{"formula": "zinc-blende GaAs", "sg": "No. 216", "case": "N–Cu defect pair (N_As–Cu_Ga), defect charge of -2", "xc": "r2SCAN", "remark": "such values missed their lab check, which had only other elements; one k-point can split like atoms by about 0.3 eV", "ΔEB(Ga 2p) relative to the perfect crystal (initial state, mean of 3 atoms 2.5 Å from the defect centre) [eV]": -0.24, "ΔEB(Ga 2p) relative to the perfect crystal (initial state, mean of 5 atoms 4.3 Å from the defect centre) [eV]": -0.61}